Simulation summary

Cl₃Ni₃P₃Te (R3), isolated sheet, 1 ML
functional: LDA
remark: doubtful: it includes the strain energy of another functional's geometry
enthalpy of formation: -0.2 eV per atom

Cd₂SeTe(112̄0) (P3m1), 6.7-Å-thick slab
functional: r2SCAN
surface formation energy: 0.3 J/m²